{"formula": "C18H22NiO14", "sg": "P-1", "xc": "r²SCAN+rVV10", "volume [Å³/atom]": 8.7}